Calculated properties

With rev-vdW-DF2, we obtain for an adlayer of NH on the Si termination of C54-structured TiSi2(111) (surface cell area 1.36 nm²) (remark: not checked against measurements) an average formation energy per adsorbed species at 0.7 per square nanometre, relative to NH3 and H2 in the gas phase of -0.49 eV.
Calculations on a Cp overlayer on the (0001) face of ruthenium (surface cell area 1.02 nm²) with r2SCAN+rVV10//rev-vdW-DF2 (remark: not checked against measurements) yield an average formation energy per adsorbed species at 1.0 per square nanometre, relative to CH4 and H2 in the gas phase of 4.03 eV, an average formation energy per adsorbed species at 2.0 per square nanometre, relative to CH4 and H2 in the gas phase of 4.11 eV, an average formation energy per adsorbed species at 2.9 per square nanometre, relative to CH4 and H2 in the gas phase of 4.33 eV and an average formation energy per adsorbed species at 3.9 per square nanometre, relative to CH4 and H2 in the gas phase of 4.55 eV.